Calculated properties

formula, space group, case, functional, result
Mg2Zr, P-3m1, (0001) surface, r2SCAN, work function 4.02 eV
Tl2Cu3SnO6, "P-3m1, no. 164", -, r2SCAN+U+rVV10, density 7.61 g/cm³; energy above competing phases 39 meV/atom
TiSi6(BH4)4F24, "C2, no. 5", -, r2SCAN, calculated least direct gap 4.02 eV
aluminum orthotantalate, "I41md, no. 109", -, r2SCAN, bulk modulus 238 GPa
CaLa2Ga, "P4/mmm, no. 123", (221) surface, r2SCAN, surface energy 0.62 J/m2
strontium metatantalate, "Pbcn, no. 60", (010) surface, r2SCAN, ionization potential 7.30 eV
YAl3C3, "Pnma, no. 62", -, HSE06, calculated least direct gap 0.92 eV; calculated band gap with spin-orbit coupling 0.76 eV
Nb10O23, "C2/m, no. 12", (001) surface, r2SCAN, surface energy 0.68 J/m2